Q: What does PET-OMat-S (machine-learned potential) give for tetragonal HfS (hafnium monosulfide) (space group No. 109)?
A: The lowest zone-center optical phonon frequency (negative if imaginary) is 117.0 cm⁻¹.

Q: What does HSE06 give for tetragonal AsLa2O2SbZn2 (space group No. 99) ((001) in-plane biaxial strain of +1.6%)?
A: The cell volume per atom is 21 Å³ per atom.

Task: estimate the r2SCAN result for cubic LiSbF6 (lithium hexafluoroantimonate) (space group No. 225).
Answer: cell volume per atom 15 Å³ per atom

Task: estimate the PBEsol result for V2FePd5 (space group I4/mmm).
Answer: compression modulus 206 GPa

Q: What does PBEsol give for SnGeSiO6 (space group P312) (-3% biaxial strain in the (0001) plane) (remark: doubtful: two programs disagree under PBEsol)?
A: The energy difference ΔE with respect to the unstrained lattice is 28.15 meV per atom.

Q: What does HSE06 give for V3Zn4 (space group P6/mmm)?
A: The cell volume per atom is 14 Å³ per atom.

Q: What does mBEEF give for trigonal HfMoS6Ta (space group No. 156) (at the lattice parameters of TaTiMoS6)?
A: The average DOS within approximately ±0.2 eV of the Fermi level is 0.314 states/eV per atom.

Task: estimate the HSE06 result for Ti3Si5 (space group P-62m).
Answer: formation energy -0.4 eV per atom

Task: estimate the PBEsol result for orthorhombic AlN4ScY2 (space group No. 47).
Answer: hole effective mass (harmonic mean over directions) 0.303 mₑ, Voigt–Reuss–Hill shear modulus 128.7 GPa, VRH-averaged elastic modulus E 314.1 GPa, Poisson's ratio from the Hill-averaged bulk and shear moduli 0.220 and v_L (polycrystal) 8.357 km s⁻¹

Task: estimate the PET-OMat-S (machine-learned potential) result for tetragonal Ni2V3 (space group No. 139).
Answer: cell volume per atom 12 Å³ per atom

Q: What does rev-vdW-DF2 give for rhombohedral Al3Hf2Ru (space group No. 166)?
A: The formation energy is -0.6 eV per atom.

Q: What does PBEsol give for rhombohedral Al7As3Sb4 (space group No. 160) (remark: without LO-TO splitting)?
A: The highest-frequency Γ mode without LO–TO splitting is 363 cm⁻¹.

Q: What does r2SCAN give for rhombohedral Ge11Si3 (space group No. 160) (remark: doubtful)?
A: The electron effective mass m* is 0.20 mₑ.

Q: What does PBEsol give for Sr2RuCuSi2 (space group P-4m2)?
A: The ρ(300 K) is 33 μΩ cm.

Q: What does HSE06 give for tetragonal B2LaORh2 (space group No. 139)?
A: The average DOS within approximately ±0.2 eV of the Fermi level is 0.279 states/eV per atom, the Voigt–Reuss–Hill shear modulus is 104.0 GPa, the VRH-averaged elastic modulus E is 267.9 GPa, the elastic tensor component C11 is 327.9 GPa, the elastic tensor component C12 is 155.8 GPa and the elastic tensor component C13 is 147.6 GPa.

Q: What does HSE06 give for monoclinic InNbO4 (indium niobate) (space group No. 12)?
A: The theoretical energy gap is 5.4 eV.